Calculated properties

## Al(C2H5)2Cl on Al-terminated Al3Ta(110)
r²SCAN+rVV10//rev-vdW-DF2 results
remark: the same calculation in rev-vdW-DF2 missed its lab check on binding energies; some starts fell apart, so it may be short-lived
adsorption Gibbs free energy ΔG_ads(T, p) at T = 300 °C and p = 10 Pa, harmonic approximation: -0.18 eV
adsorption Gibbs free energy ΔG_ads(T, p) at T = 400 °C and p = 10 Pa, harmonic approximation: 0.10 eV

## aniline adsorbed on AlN(0001), with three F for every four top Al atoms, coverage 1.00 per nm², intact
ωB97M-V//r²SCAN+rVV10 results
remark: not checked against measurements; the slab has an unscreened polarization field; a bond of the surface opens
energy of adsorption, negative when adsorption is favorable: -3.51 eV

## polar orthorhombic (Pca21) HfO2 with Sc on 6.25% of the cation sites and Mo on 3.12% of the cation sites, stress-free, one quasi-random Hf29Sc2MoO64 cell, uniform polarization reversal with the polar and spacer layers swapping roles
GGA-PBEsol results
remark: not checked against measurements
E_reversed − E_initial (dopants fixed in place): 1.8 meV per formula unit
spontaneous polarization Ps (half the switched charge along c): 54.1 μC/cm2

## hydroxyl-covered β-Ga2O3(010) surface bearing 5.8 terminal and 5.8 bridging OH groups nm⁻², reaction O-H* + O-ZnEt* → (O)2Zn* + C2H6 (later ligand exchange; following O-H* + ZnEt2 → O-ZnEt* + C2H6; the grafted Zn is bonded to one O and two OH of the surface), 1.37 nm² cell
RPBE//r²SCAN+rVV10 results
remark: r2SCAN+rVV10 missed its lab check on barriers; a higher saddle may lie on the way
barrier height: 1.51 eV
reverse activation energy from the adsorbed products: 1.76 eV

## 2H-WSe2, P–O defect pair (P_Se–O_Se), 2H polytype, at the measured lattice, charge -1, C3v symmetry, atom: the defect's O, with 3 W as neighbours
r2SCAN meta-GGA results
on-site force constant along the stiffest axis (all other atoms fixed): 16.6 eV/Å²
second-largest eigenvalue of the single-atom Hessian (all other atoms frozen): 13.0 eV/Å²
lowest eigenvalue of the single-atom Hessian (all other atoms frozen): 12.8 eV/Å²

## monoclinic ZrO2(-111) hydroxylated to 4.5 bridging OH/nm², reaction O-H* + AlMe2(OiPr) → O-AlMe(OiPr)* + CH4 (first ligand exchange), 1.33 nm² cell
HSE06-D3(BJ)//r²SCAN+rVV10 results
energy of the slab's lowest unoccupied state relative to the vacuum level after reaction and removal of any gas-phase product: -1.67 eV

## H at an interstitial site of a-InGaSnZnO (In:Ga:Sn:Zn = 2:1:1:2), 145-atom sample no. 6
r2SCAN meta-GGA results
remark: a learned potential made the glass; not checked against measurements
⟨E⟩ over all O sites minus E of the most stable configuration found, charge state +1: 1.09 eV
root-mean-square deviation of the site energy from its mean over all O sites, q = +1: 0.39 eV

## quartz (SiO2) (P3_221, no. 154), N–Hf defect pair (N_O–Hf_Si), charge +1, spin 1, about C1 symmetry
r²SCAN on HSE06 geometries results
total net spin on hafnium atoms: -0.03 electrons
total net spin on nitrogen atoms: 1.82 electrons
total net spin on oxygen atoms: 0.20 electrons
total net spin on silicon atoms: 0.01 electrons

## sapphire (Al2O3), Be-for-Al substitution (Be_Al), net spin 3 μB at charge +2 and 2 μB at charge +1
HSE06 hybrid DFT results
remark: the spin is unsure; from an extrapolated curve; such barriers missed their lab check, and real ones can be far lower
hole capture barrier from Marcus theory (initial charge state +1): 0.11 eV

## HfF4 in the amorphous phase, ligand transfer F* + HI → I* + HF, which hands I to a top Hf atom (originally bonded to 6 F), 1.39 nm² cell
transition-state theory on ωB97M-V//r²SCAN+rVV10 results
remark: r2SCAN+rVV10 missed its lab check on barriers; one site of one small amorphous model; the products lie above the transition state
log10 r (r in s⁻¹ per free site) from the gas phase at 1 Torr, 150 °C: -1.0
log10 r (r in s⁻¹ per free site) from the gas phase at 1 Torr, 250 °C: -0.4
log10 r (r in s⁻¹ per free site) from the gas phase at 1 Torr, 350 °C: 0.0
log10 of the first-order rate constant in s⁻¹ for reaction of the adsorbed reactant at 150 °C: 4.8
log10 of the first-order rate constant in s⁻¹ for reaction of the adsorbed reactant at 250 °C: 6.3
log10 of the first-order rate constant in s⁻¹ for reaction of the adsorbed reactant at 350 °C: 7.3

## the aqueous conversion of [Hf(C7H4O3)(H2O)6]²⁺ (square antiprismatic, singlet, ligand bound by 1 carboxyl O and 1 phenolic O) to [Hf(C7H5O3)(OH)(H2O)4]²⁺ (pentagonal bipyramidal, singlet, ligand bound by 1 carboxyl O and 1 phenolic O, protonated at carboxyl O), balanced by liquid water; ligand, in any protonation state: salicylate
ωB97M-V/SMD//B3LYP-D4 with no outer waters results
remark: not checked against measurements
standard free energy change ΔG° at 25 °C: -6.7 kJ/mol

## a-In-Zn-O (cation ratio In:Zn = 2:1), H atom (of a hydroxyl; nearest O at 0.990 and 1.83 Å; its O has In at 2.16 Å (which has 6 O), In at 2.17 Å (5 O), In at 2.33 Å (5 O)) at interstitial H (charge +1; as a hydroxyl; nearest metals In at 2.6 Å, In at 2.6 Å, In at 2.7 Å, Zn at 2.8 Å and Zn at 2.9 Å)
HSE06 on r²SCAN geometries results
remark: such values missed their lab check, which had only other elements; a learned potential made the glass
²H NMR quadrupolar coupling parameter C_Q: 0.223 MHz
electric field gradient asymmetry parameter: 0.03